Computed values

The 12 Zn atoms in amorphous In-Ga-Zn oxide (In:Ga:Zn = 2:3:1) (defect-free, quenched sample 7) was studied in r2SCAN meta-GGA (remark: such values missed their lab check; a learned potential made the glass), where its mean absolute ⁶⁷Zn quadrupolar coupling constant C_Q over all sites equals 19.2 MHz, its average magnitude of C_Q(⁶⁷Zn) for the 7 Zn atoms bonded to 4 O equals 18.1 MHz and its average magnitude of C_Q(⁶⁷Zn) for the 5 Zn atoms bonded to 5 O equals 20.8 MHz.
The 24 Zn atoms in gallium zinc oxide (amorphous, 2 Ga per 1 Zn) (quenched, defect-free, sample ID 6) was studied in HSE06 on r2SCAN geometries (remark: such values missed their lab check; a learned potential made the glass), where its mean absolute ⁶⁷Zn quadrupolar coupling constant C_Q over all sites equals 25.3 MHz, its average magnitude of C_Q(⁶⁷Zn) for the 20 Zn atoms bonded to 4 O equals 23.8 MHz and its average magnitude of C_Q(⁶⁷Zn) for the 3 Zn atoms bonded to 5 O equals 23.9 MHz.